Simulation summary

* In3Ga9Al12Ge2As22 (Cm, monoclinic), two solute atoms far from each other: HSE06 (remark: doubtful: the run may have ended in a false, metastable or unconverged electronic or spin state) computed largest gap near EF 1.189 eV, computed electronic gap between occupied and empty levels 0.000 eV
* In4S2Se3Te, neutral Te-on-S antisite defect (site 1 of 2) in a sheet, 20-atom supercell: PBEsol+D3 (remark: doubtful) electron affinity χ 5.24 eV
* Cs3Li3Fe3AsS5 (P1, triclinic), two solute atoms far from each other: PBEsol (remark: doubtful: the cell isn't fully relaxed) net spin magnetization integrated over the cell 18.68 Bohr magnetons, highest spin magnetic moment among all atomic sites 3.056 Bohr magnetons, pair binding energy (negative = bound) 0.018 eV
* TiSb2P2 (Amm2, orthorhombic): vdW-DF-cx computed electronic band gap 0.00 eV
* BaSr2IrO6 (C2/m, monoclinic): HSE06 computed electronic band gap 1.65 eV
* Ba2Ag2CoO2Se2 (I4/mmm, tetragonal), (100) face, 8.1 Å slab: HSE06 (remark: doubtful: the cells may be in different spin or electronic states, so their differences needn't come from the stated change) VBM depth below vacuum 3.83 eV
* RbLi2AcBi2 (P-3m1, trigonal): PBEsol computed smallest direct gap 0.796 eV
* βII-Li2MnSiO4, Fe replacing Mn, site fraction 1/4: PBEsol+DMFT max. long-lived d moment (PM state) 4.837 Bohr magnetons, largest instantaneous d-shell magnetic moment 4.853 Bohr magnetons
* YRhPO (P4/nmm), (100) surface, 11.7 Å film: PBEsol surface energy 1.31 J/m2
* MgAu4CuAl2 (R-3m, rhombohedral), (10-10) face, 6.4 Å slab: vdW-DF3-opt1 (remark: doubtful: the cells may differ in a second way, such as a distortion that only some of them made, so their differences needn't come from the stated change) vacuum work function 4.63 eV
* SrPtIn (P-62m, hexagonal), (10-10) face, 13.1 Å slab: HSE06 vacuum work function 2.51 eV
* Mg3MoN4 (Pmn2_1, orthorhombic), Ag replacing Mg (site 1 of 2), site fraction 1/12: HSE06 computed largest gap near EF 2.682 eV, computed electronic gap between occupied and empty levels 0.980 eV, net spin magnetization integrated over the cell 1 Bohr magnetons, highest spin magnetic moment among all atomic sites 0.253 Bohr magnetons
* trirutile NiTa2O6, vanadium replacing Ni, site fraction 1/4: HSE06 computed largest gap near EF 2.431 eV, computed electronic gap between occupied and empty levels 1.294 eV, net spin magnetization integrated over the cell 9 Bohr magnetons, highest spin magnetic moment among all atomic sites 2.542 Bohr magnetons
* MnFe3CoNi (P4mm, tetragonal), (110) face, 3.5 Å slab: PBEsol+DMFT max. long-lived d moment (PM state) 3.785 Bohr magnetons, largest instantaneous d-shell magnetic moment 3.891 Bohr magnetons
* Lu2Te3 (R-3, rhombohedral), Sc replacing Lu (site 2 of 3), site fraction 1/12: PET-OMat-S (machine-learned potential) ΔE_sub 0.31 eV
* Fe3Ir (R-3m), (0001) surface, 4.3 Å film: LDA mean density of states in a window of roughly ±0.2 eV centred on EF 1.319 states/eV per atom, spin polarization near the Fermi level -8.92 %, highest spin magnetic moment among all atomic sites 2.799 Bohr magnetons